(213̄0)-oriented CoMn₃Nb₂ surface [P6₃/mmc] / DFT-r2SCAN / γ_surf 2.49 J m-2
(110)-oriented Al₃SmSrO₇ surface [Cmm2] / DFT-r2SCAN / γ_surf 1.99 J m-2